Within HSE06, the complex formed by Ca on the Al site and a H interstitial in aluminum nitride (charge -1, spin 1/2, about Cs symmetry, nucleus: N with 3 Al at 1.82 to 1.85 Å and 1 Ca at 2.21 Å, 2.13 Å from the atom with the most spin, mean of 2 alike) (remark: this charge is never the stable one) is found to have a ¹⁴N isotropic hyperfine coupling constant of 17.4 MHz, a dipolar hyperfine coupling T of ¹⁴N (A∥ = A_iso + 2T) of 6.01 MHz, a quadrupolar coupling constant C_Q for nitrogen-14 of -1.22 MHz, a quadrupolar asymmetry parameter η_Q of 0.36, a net unpaired spin inside the atomic Voronoi polyhedron of 0.111 electrons and a site-projected net spin of s character (PAW sphere) of 0.007 electrons.